ZnS (P3m1), interstitial S by r2SCAN with HSE06 band edges => unpaired electrons (charge +2) 0.00, unpaired electrons (charge +1) 1, unpaired electrons (charge 0) 0.00, unpaired electrons (charge -2) 0.00
NaBS2 (R-3c), Cl on S's site, site 18e at 0.24 0 0.25 by r2SCAN with HSE06 band edges (remark: further charges may be stable) => unpaired electrons (charge +1) 0.00, unpaired electrons (charge 0) 1
LiNb6Cl19 (Pmma, No. 51), H_i center by r2SCAN+rVV10 with HSE06 band edges => unpaired electrons (charge +1) 0.00, unpaired electrons (charge 0) 1, unpaired electrons (charge -1) 0.00
SrCa5S6 (C2/m, No. 12), V_Ca center, Wyckoff site 4g, x = 0, y = 0.33, z = 0 by r2SCAN with HSE06 band edges => unpaired electrons (charge +2) 0.00, unpaired electrons (charge -1) 1, unpaired electrons (charge -2) 0.00